First-principles data

r2SCAN + one-dimensional multiphonon theory with HSE06 coupling run on hexagonal gallium mononitride, nitrogen–scandium complex (Nᵢ–Sc_Ga), M_tot = 1 μ_B at q = 0, M_tot = 0 μ_B at q = -1 (remark: such values missed their lab check badly, and real capture can be far faster) finished: electron-capture cross section of the 0 charge state at 300 K, direct multiphonon process = 4.9e-16 cm²